Calculated properties

Q: What does r²SCAN give for a Zn atom (bonded to 4 O and 1 H; to 4 O without the defect; 1.87 Å from the defect) at interstitial H (charge -1; as H on metal; nearest metals Ga at 1.7 Å, Zn at 1.9 Å, Ga at 2.4 Å, Ga at 2.6 Å and Ga at 3.2 Å) in a-InGaZnO₄ cooled at a rate of 3 × 10¹² K/s (remark: not checked against measurements; a learned potential made the glass; usually not the lowest form at this charge; without the cell's charged background, about 0.2 eV higher per unit of positive charge; with the core hole its sign may differ)?
A: The initial-state Zn 1s binding-energy shift (relative to its element's mean in the defect-free film) is 0.36 eV and the initial-state Zn 1s binding-energy shift (relative to the same atom without the defect) is -0.10 eV.